The etch step (*Si)3Si• + HCl(g) → (*Si)3SiCl + H(g) (the dangling bond taking Cl from HCl) on Si(111), with one H on each top Si atom (1.15 nm² cell) was studied in r2SCAN+rVV10, where its Si-Cl distance at the transition state (a bond that the reaction forms) equals 2.26 Å, its scissile Cl–H bond length in the transition structure equals 1.66 Å and its lower limit for the imaginary reaction-coordinate frequency of the activated complex equals 589 cm-1.